Simulation summary

- CdAs2 in I4122: r2SCAN+rVV10 shear modulus of elasticity 22 GPa, Young's modulus (Y) 57 GPa
- rhombohedral Y₂AgCuO₄ in R3̄m: r2SCAN cell volume per atom 16 Å³ per atom
- monoclinic InGeO in C2/c: r2SCAN density 5.57 g/cm^3, energy above the convex hull of competing phases 19 meV/atom, atomisation energy per atom 4.05 eV per atom
- YP in P-6m2: r2SCAN+rVV10 density 4.25 g/cm^3, atomisation energy per atom 5.46 eV per atom, density of states at the Fermi level 0.031 per eV per atom [expt.: YP (Fm-3m): density = 4.32 g/cm³ (X-ray), cohesive energy = 1051 kJ/mol (heats of formation)]
- tetragonal CaY₅Ni₂N₆ in P4mm, double counting: fixed, bands: pbesol, kelvin: 600: PBEsol+DMFT at 600 K with a fixed double counting DMFT magnetic-ion character of the band-edge states (lesser of the two edge values, 0 if there is no gap or a broad band defines it) 0.00 %
- monoclinic NbO₂F in Cc, no spin: r2SCAN+U+rVV10 ΔEf -3.0 eV per atom
- orthorhombic PbInTiS₄ in Pnma, double counting: fixed, bands: pbesol, kelvin: 600: PBEsol+DMFT at 600 K with a fixed double counting DMFT magnetic-ion character of the band-edge states (lesser of the two edge values, 0 if there is no gap or a broad band defines it) 0.00 %
- orthorhombic Co₂NiB₂ in Pnnm: r2SCAN cell volume per atom 8 Å³ per atom